orthorhombic CoPt3Si8 in Pmmm was studied in DFT (PBEsol), where its ΔEf equals -0.5 eV/atom.

orthorhombic O4SiZr in P2_12_12 was studied in DFT (PBE), where its ΔEf equals -2.8 eV/atom. When O4SiZr (phase not stated) is measured, the formation enthalpy is -2033.4 kJ/mol (298 K).